RhCaSi(100) surface in P4/nmm, film 10.2 angstroms in thickness by PBEsol => surface energy σ 1.32 J/m2
MnPtCu2 in I4/mmm, (100) surface, 7.4 Å film by HSE06 (remark: doubtful: it includes the strain energy of another functional's geometry) => surface energy σ 1.59 J/m2
W2Co in I4/mcm, (101) surface, 11.1 Å film by EAM (force field) => surface energy σ 2.67 J/m2
V₂Ti₂CN₃(112̄0) surface in R3̄m, film 4.4 angstroms in thickness by MACE-MPA-0 (machine-learned potential) => surface energy σ 2.43 J/m2
Bi₂S₃(0001) surface in R3̄c, film 6.2 angstroms in thickness by vdW-DF3-opt2 (remark: doubtful: it includes the strain energy of another functional's geometry) => surface energy σ 0.45 J/m2
MoCS(010) surface in Cmc2₁, film 10.1 angstroms in thickness by PET-OMat-S (machine-learned potential) => surface energy σ -0.55 J/m2
CdAg₂SiS₃Te(010) surface in Cm, film 3.9 angstroms in thickness by HSE06 => surface energy σ 0.33 J/m2
AgBa₂SbO₆(100) surface in I4/m, film 8.4 angstroms in thickness by vdW-DF-cx (remark: doubtful: it includes the strain energy of another functional's geometry) => surface energy σ 1.19 J/m2
Al₈Au(001) surface in I4/mmm, film 6.0 angstroms in thickness by EAM (force field) => surface energy σ 0.92 J/m2
ZnScMg₂(100) surface in I4/mmm, film 9.0 angstroms in thickness by MACE-MPA-0 (machine-learned potential) => surface energy σ 0.97 J/m2
CdMg₅S₆(010) surface in C2/m, film 5.5 angstroms in thickness by PBEsol => surface energy σ 1.13 J/m2
InCu₂Rh(100) surface in I4̄m2, film 7.8 angstroms in thickness by HSE06 (remark: doubtful: it includes the strain energy of another functional's geometry) => surface energy σ 1.44 J/m2